crystal, case, theory, mean atomic charge of Ca from Bader analysis [e], mean atomic charge of Zr from Bader analysis [e], mean atomic charge of O from Bader analysis [e]
tetragonal (P42/nmc) ZrO2 with Ca on 3.12% of the cation sites and compensating vacancies on 1.56% of the O sites, "clamped to the polar phase's (111) plane at -2% biaxial strain, in its own lowest orientation, one quasi-random Zr31CaO63 cell", r²SCAN+rVV10, 1.58, 2.69, -1.35